Crystal & Symmetry & Case & Method & Remark & Result \\
\hline
rhombohedral AgNiF$_{2}$ & R-3m & - & AM05 & - & magnetization M 0.48 μB per atom \\
LiAlS2 & I-42d & - & WC & - & calculated energy band gap 3.39 eV \\
ilmenite-type zinc metasilicate(11-20) surface & - & 7.1 Å film & DFT (r2SCAN) & - & CBM depth below vacuum 3.75 eV \\
tetragonal Pt$_{8}$W(001) surface & I4/mmm & 5.8 Å film & optPBE-vdW & - & work function Φ 5.60 eV \\
rhombohedral ordered Mg$_{0.5}$Cd$_{0.5}$S(11-20) surface & R3m & 4.1 Å film & DFT (r2SCAN) & - & surface energy 0.48 J/m2 \\
hexagonal Nb$_{4}$C$_{2}$SiSn & P-6m2 & neutral antisite Si on the C sublattice (SiC), 32-atom cell & DFT (r2SCAN) & - & average displacement of first-nearest-neighbor atoms away from the defect site 0.165 Å; displacement d$_{max}$ of the most displaced host atom 0.210 Å \\
InGa3Te2Se2 & R3m & - & HSE12 & - & calculated maximum gap around the Fermi energy 1.145 eV; calculated occupied-unoccupied gap 1.145 eV \\
enargite-type copper selenophosphate & - & P-site Ti (TiP), 1 in 4 & hybrid DFT (HSE06) & doubtful: a missing or small moment may come from starting with too little spin, or none & calculated occupied-unoccupied gap 0.000 eV \\
TaW3Se6Te2 & P-6m2 & Fe substituting for W (next to 3 Se and 3 Te), 1 in 9 & DFT (r2SCAN) & doubtful: it includes the strain energy of another functional's geometry & substitution energy E$_{sub}$ 1.79 eV \\
rhombohedral Po$_{3}$Bi$_{2}$ & R-3m & 2D slab, 2 layers & HSEsol & - & calculated energy band gap 0.37 eV \\
monoclinic InCsBr$_{2}$(001) surface & C2/c & 16.7 Å film & optB86b-vdW & - & calculated direct gap E$_{g}$,dir 2.277 eV \\
rhombohedral Bi$_{2}$S$_{2}$Te & R-3m & - & MACE-MPA-0+D3(BJ) (machine-learned potential) & - & bulk modulus 22 GPa \\
BaUSi2O8 & Cmcm & Ga substituting for Si, 1 in 4 & hybrid DFT (HSE06) & - & calculated maximum gap around the Fermi energy 2.918 eV; calculated occupied-unoccupied gap 0.618 eV; net spin magnetic moment per cell 1 μ_B; maximum site-projected spin moment 0.343 μ_B \\
trigonal Zr$_{2}$C (dizirconium carbide) & P-3m1 & - & r2SCAN+SOC & - & electronic density of states near the Fermi level (within about 0.4 eV) 0.733 states/eV per atom \\
Cr3GaN & R-3m & Hg substituting for Ga, 1 in 7 & HISS & doubtful: the cell isn't fully relaxed & electronic density of states near the Fermi level (within about 0.4 eV) 0.488 states/eV per atom \\
tetragonal CuMo(110) surface & P4/mmm & 3.6 Å film & hybrid DFT (HSE06) & - & work function Φ 4.28 eV \\
Sn$_{2}$O$_{3}$ (tin sesquioxide) & - & 2D slab & r2SCAN+D3(BJ)-ATM & - & CBM depth below vacuum 3.21 eV \\
rhombohedral In$_{5}$NAs$_{3}$Sb & R3m & - & DFT (PBEsol) & - & lowest zone-center optical phonon frequency (negative if imaginary) 26.07 cm^-1 \\
tetragonal MoZr$_{5}$ & P4/mmm & Zr-site Ta (TaZr) (next to 4 Mo and 9 Zr), 1 in 20 & DFT (r2SCAN) & - & lattice parameter a 3.343 Å; c-axis lattice parameter 11.59 Å; average distance from the dopant site to its 13 nearest neighbors 3.073 Å; relative change in mean atomic volume -1.032 % \\
tetragonal ordered Ba$_{0.5}$Sr$_{0.125}$Ca$_{0.375}$ & P4/mmm & neutral Sr self-interstitial (Sr$_\text{i}$), 32-atom cell & hybrid DFT (HSE06) & - & electronic density of states near the Fermi level (within about 0.4 eV) 1.268 states/eV per atom \\
tetragonal GaMgPd$_{4}$Y$_{6}$ & I4/mmm & - & hybrid DFT (HSE06) & - & calculated energy band gap 0.00 eV \\
triclinic SnAg$_{2}$BaTe$_{3}$Se & P1 & - & DFT (r2SCAN) & - & CBM effective mass 0.34 m_0 \\
Sr4FeSbO8 & Cmmm & neutral Sr vacancy (site 2 of 2), 28-atom cell & TASK & not the ground state & net spin magnetic moment per cell 7.999 μ_B; maximum site-projected spin moment 3.607 μ_B \\
tetragonal MnSrSb$_{2}$(101) surface & P4/nmm & 12.2 Å film & hybrid DFT (HSE06) & not the ground state; doubtful: it includes the strain energy of another functional's geometry & surface energy 0.84 J/m2 \\